RbUOS2 (P21/m, No. 11) by r2SCAN+rVV10 -> ΔEf -2.1 eV/atom
ZnGe2VO6 (P21/c, No. 14) by r2SCAN+U -> ΔEf -1.9 eV/atom
Cs4ErY3Se8 (R-3m, No. 166) by r2SCAN+rVV10 -> ΔEf -2.0 eV/atom
weberite-type Ag2MgCrF7 (Imma, No. 74) by r2SCAN+U -> ΔEf -2.6 eV/atom
SrMg2GaGe (I4mm, No. 107) by r2SCAN -> ΔEf -0.5 eV/atom
Ag3Fe2Br8 (C2/m, No. 12) by r2SCAN+U+rVV10 -> ΔEf -0.5 eV/atom
RbTi3NbO9 (Pmn21, No. 31) by r2SCAN -> ΔEf -3.1 eV/atom
LaYP2 (R-3m, No. 166) by r2SCAN+rVV10 -> ΔEf -1.8 eV/atom
Li2PbRuCl8 (P-1, No. 2) by r2SCAN+rVV10 -> ΔEf -1.4 eV/atom
Mn2Co4Zn2C (I4/mmm, No. 139) by r2SCAN -> ΔEf 0.0 eV/atom
C13H12F2N2O4 (Pc, No. 7) by r2SCAN+rVV10 -> ΔEf -0.4 eV/atom
RbK2Zn2F7 (I4/mmm, No. 139) by r2SCAN -> ΔEf -2.9 eV/atom
K4LiPu3O8 (R-3m) by r2SCAN -> ΔEf -2.6 eV/atom
Mg2Ag4Ga (P1, No. 1) by r2SCAN -> ΔEf -0.1 eV/atom
Y3Al4Ge2 (P-62m, No. 189) by r2SCAN -> ΔEf -0.6 eV/atom
C34H30N4O12 (P-1) by r2SCAN+rVV10 -> ΔEf -0.3 eV/atom
Cu2NpIrO8 (Cmmm, No. 65) by r2SCAN -> ΔEf -1.5 eV/atom
VPd9Ga2 (P4/mmm, No. 123) by r2SCAN -> ΔEf -0.4 eV/atom
PdCuZn4 (C2/m) by r2SCAN -> ΔEf -0.2 eV/atom
Rb2MgH2F2 (I4/mmm) by r2SCAN -> ΔEf -1.8 eV/atom
La2CoCu3 (Pmm2, No. 25) by r2SCAN -> ΔEf -0.1 eV/atom
GdRu2B2 (Fddd, No. 70) by r2SCAN -> ΔEf -0.6 eV/atom
Y2NiPt (Pmc21, No. 26) by r2SCAN -> ΔEf -0.9 eV/atom
RhPt3 (Pm-3m, No. 221) by r2SCAN -> ΔEf 0.0 eV/atom